First-principles data

The band of the O-H stretch of hydrogen-bonded OH bonded to Si (mixed with the O-H stretch of hydrogen-bonded OH bonded to Hf and Si; one mode per cell) at the reacting site after the step O-HfI3* + H2O → O-HfI2(OH)* + HI (earlier: HfI4 binds at O-H and loses I as HI) on hydroxylated (101) face of α-cristobalite SiO₂ with 4.9 OH nm⁻² present as single silanols (1.6 nm² cell) was studied in r2SCAN+rVV10 (remark: such values missed their lab check in r2SCAN+rVV10; the product may have lower forms; rough for a hydrogen-bonded group), where its anharmonic wavenumber (Morse estimate) equals 3247 cm-1.